First-principles data

Calculations on the neutral point defect Va_Cu (site 1 of 3) in CoCu7 (I4/mmm, #139) (32-atom simulation cell) with PBEsol yield an avg. 1NN radial relaxation around the defect (+ outward, − inward) of -0.029 Å and a maximum host-atom displacement Δr_max of 0.036 Å. With r²SCAN, we obtain for a neutral Co-on-Ti antisite in TiCoSi (P4/nmm) (24-atom cell) an avg. 1NN radial relaxation around the defect (+ outward, − inward) of -0.022 Å and a maximum host-atom displacement Δr_max of 0.053 Å. Calculations on the neutral point defect Va_O (site 2 of 3) in O5PRh (C2/c, #15) (28-atom simulation cell) with r²SCAN yield an avg. 1NN radial relaxation around the defect (+ outward, − inward) of 1.307 Å and a maximum host-atom displacement Δr_max of 1.338 Å. With r²SCAN, we obtain for the neutral point defect Si_Mn (site 2 of 2) in MnNa2Se4Si (P-4, #81) (32-atom simulation cell) an avg. 1NN radial relaxation around the defect (+ outward, − inward) of 0.151 Å and a maximum host-atom displacement Δr_max of 0.375 Å.